DFT results

r2SCAN predicts that bismuth diffusion by exchange with a vacancy in ditungsten carbide (P-31m, no. 162) (replacing tungsten, with a tungsten-site vacancy as its partner) (remark: not checked against measurements; the host rearranges differently round the pair and the lone vacancy) has an impurity–vacancy binding energy (positive if attractive) of 2.47 eV. ωB97X-D3(BJ) gives the gas-phase protonolysis TS for VCl4 + CH3CH(CH3)OH → V(CH3CH(CH3)O)Cl3 + HCl (doublet-state reaction) an imag. freq. (abs. value) of 928 1/cm, a Σq_Hirshfeld (atoms of reactant 1) of -0.16 e and a net spin population on the first reactant fragment of 0.99. rev-vdW-DF2//r2SCAN+rVV10 predicts that the ligand transfer F* + SnCl4 → Cl* + SnFCl3, which hands Cl to a top Ga atom (originally bonded to 3 F and 2 O) on fluorinated β-Ga2O3(010), with 11.6 F per nm² (1.37 nm² cell) (remark: r2SCAN+rVV10 missed its lab check on barriers; a higher saddle may lie on the way; a lower path may exist; a more strongly bound state lies off this path; the barrier may be largely the molecule's release from another site; the surface is metastable, as it has a lower form) has an overall energy barrier, desorption included (largest energy rise from any state to any later state) of 1.06 eV. rev-vdW-DF2 gives CHCHCCH_ads on rhodium (100) (remark: this method missed its lab check) an energy of formation from CH4(g) and H2(g) of 3.16 eV. r2SCAN gives an In atom (bonded to 6 O; 3.69 Å from the defect) at interstitial H (charge +1; as a hydroxyl; nearest metals Zn at 2.4 Å, In at 2.5 Å, Zn at 2.7 Å, In at 2.7 Å and Ga at 3.0 Å) in amorphous indium gallium zinc oxide with an atomic ratio of In:Ga:Zn = 2:1:3 (remark: such values missed their lab check, which had only other elements; a learned potential made the glass; includes a lasting rearrangement of the glass) a ¹¹⁵In NMR quadrupolar coupling parameter C_Q of 214 MHz and an asymmetry parameter η of the electric field gradient tensor of 0.33. HSE06 at r2SCAN's lattice gives a carbon–yttrium defect pair (C(O)–Y(Zr)) in monoclinic zirconium dioxide (P2_1/c, no. 14) (net charge -1, oxygen site of coordination number 4, defect symmetry C1) a C–O bond length at the defect of 1.536 Å. r2SCAN gives a substitutional tin impurity at the silicon site in tantalum disilicide (P6_222, no. 180) a net Bader charge of tin of -0.14 e, a local magnetic moment on Sn of 0 Bohr magnetons, a relaxation volume of 9.4 Å³, a minimum Sn-Si distance of 2.66 Å and a minimum Sn-Ta distance of 2.70 Å. HSE06 on r2SCAN geometries gives an O atom (bonded to 3 Ga; 2.68 Å from the defect) at an O vacancy holding one H (charge +1; as H on metal; the missing O was bonded to 1 In and 2 Ga; nearest metals Ga at 1.9 Å, Ga at 1.9 Å, In at 2.4 Å, In at 3.4 Å and Ga at 3.5 Å) in non-crystalline In-Ga oxide of metal composition In:Ga = 1:1 (remark: such values missed their lab check; a learned potential made the glass) a C_Q (e²qQ/h) of ¹⁷O of 6.09 MHz. RPBE//rev-vdW-DF2 gives the elementary step Ru(CH3)Cl(CO)3* + H* → RuCl(CO)3* + CH4* on Al/Ru-terminated RuAl(110) (remark: this method puts whole depositions too far uphill) an energy change of the surface reaction, each species adsorbed on its own of -0.09 eV. HSE06 predicts that a substitutional silicon impurity at the lead site in orthorhombic perovskite PZO (Pbam, no. 55) (4g Wyckoff position, first coordination shell of 4 oxygen atoms at an average distance of 2.50 Å) (remark: a lower state may be missing; the host's gap is unsure) has a trap level Et − Ev (+2/0) of 2.91 eV and a trap depth Ec − Et (+2/0) of 1.01 eV. DD-PBE0 on HSE06 geometries gives beryllium on a lattice site in carbon (Fd-3m, no. 227) (charge state +1, total spin 3/2, approximate point group Td (-43m)) (remark: such values missed their lab check; not corrected for spin contamination; values under 150 MHz may be the supercell's) a spin-spin dipolar zero-field splitting parameter D of 0.00 MHz and an absolute value of the rhombic ZFS parameter E (spin-spin part) of 0.00 MHz. DD-PBE0 on HSE06 geometries predicts that Sc on Hf's site next to W on Hf's site in monoclinic HfO2 (P21/c) (charge 0, spin 1/2, about C1 symmetry, nucleus: Sc with 7 O at 2.05 to 2.31 Å, part of the defect, 3.26 Å from the atom with the most spin) has a net spin within the atom's Voronoi cell of 0.002 electrons. optB88-vdW on rev-vdW-DF2 geometries predicts that an ordered monolayer of the carboxylic acid C13H26O2 (R-COOH → RCOO* + ½ H2, R = dodecyl) on bare Re(0001) (5.08 molecules per nm², 1 per cell) (remark: this kind of calculation missed its lab check; such changes were mostly too negative; noisy by about 0.05 eV) has a work function change upon coating of -1.83 eV. r2SCAN+rVV10//rev-vdW-DF2 gives dissociation of adsorbed CHCHCHC into CCHCHC* and H* on Al-terminated Ni2Al3(10-11) (remark: the same calculation in rev-vdW-DF2 missed its lab check) a forward activation barrier from the adsorbed reactant of 1.73 eV. r2SCAN predicts that interstitial In in amorphous Zr2Al2O7 (for q = 0, averaged over cells with only the lowest-energy site of each counted) (remark: not checked against measurements; a learned potential made the glass; charge or spin leaves the guest in some cells) has a formation energy in the In-rich limit (bulk In reference) of 2.71 eV and an incorporation energy relative to an isolated In atom of 0.31 eV. r2SCAN predicts that K at an W site in a-W50Si20N30 (mean of the per-site values) (remark: not checked against measurements; a learned potential made the glass; some hops differ from the host atom's; only 1 site gave a value; sites were chosen for an easy hop of the host's atom) has a vacancy binding energy, Eb, with a neighbouring W vacancy (positive if attractive) of 0.92 eV.